Simulation summary

At the PBEsol on r2SCAN+rVV10 geometries level, a shorted capacitor of polar (Pca21) HfO2 (001) between Mo(110) electrodes (8 cation planes thick, bcc Mo strained to fit the film, abrupt single-domain model, polarization counted from cubic fluorite, with 1/2 H added for each outermost cation at its top interface) (remark: not checked against measurements; such voltages were far off in lab checks, mostly with the wrong sign) shows a built-in voltage V_bi (top minus bottom electron barrier, D = 0) of -0.10 V. According to LDA on r2SCAN+rVV10 geometries, the Mo/o-Hf₀.₅Zr₀.₅O₂/Mo stack in short circuit ((001)-oriented Pca2_1 film, (110)-oriented metal) (8 cation planes thick, ordered alloy, bcc Mo strained to fit the film, abrupt single-domain model, polarization counted from cubic fluorite, with 1 O added for each outermost cation at its top interface) (remark: not checked against measurements; such voltages were far off in lab checks, mostly with the wrong sign) has a built-in voltage V_bi (top minus bottom electron barrier, D = 0) of 0.19 V.